r2SCAN meta-GGA run on Fe₂CuAl₃(110) surface (P4/mmm, No. 123), film thickness 4.1 Å finished: near-Fermi-level density of states (DOS, window half-width ≈ 0.2 eV) = 0.564 states/eV per atom, spin polarization P close to the Fermi level = -53.56 %, largest single-site spin moment (m_max) = 2.715 μ_B
sX-LDA run on Rb₂OsO₄(101) surface (I4̄2m, No. 121), film thickness 10.2 Å finished: calculated bandgap = 2.02 eV